Calculations on triclinic AsS6Sc5 (P1) with r2SCANh yield a theoretical VBM–CBM gap of 1.34 eV. With r2SCAN, we obtain for hexagonal LiN6Ta3Zr2 (P63/mcm) a net magnetic moment μ of 0.00 μ_B/atom. With r2SCAN, we obtain for the (001) facet of orthorhombic Hf2KS4 (Pnma) a surface formation energy of 0.44 J m⁻². With r2SCAN, we obtain for orthorhombic TaW3 (Immm) a bulk modulus K of 290 GPa. With r2SCAN+rVV10, we obtain for Na12(CN2)5 (C2/m) a bulk modulus K of 35 GPa. With r2SCAN, we obtain for the (111) facet of orthorhombic AsSc2Si (Cmcm) a workfunction of 4.04 eV. With HSE06, we obtain for monoclinic Al20Ga6Na2NiO41 (C2/m) a theoretical VBM–CBM gap of 4.38 eV. With r2SCAN+rVV10, we obtain for monoclinic CaHfTe6Y2 (C2/m) (element: Te) a formation energy of a surface Te vacancy of 3.64 eV.